Simulation summary

Within GGA-PBEsol, the band of the O-H stretch of hydrogen-bonded OH bonded to Si (one mode per cell) at the reacting site before the step B-O-H* + Hf(NMe2)4 → B-O-Hf(NMe2)3* + HNMe2 (earlier: BCl3 binds at O-H and loses Cl as HCl, then H2O replaces the grafted group's Cl with OH, releasing HCl (twice)) on Q³ α-cristobalite SiO$_2$(101) surface (4.9 SiOH nm⁻²) (cell area 1.6 nm²) (remark: such values missed their lab check in r2SCAN+rVV10) is found to have a harmonic vibrational frequency of 3383 cm-1.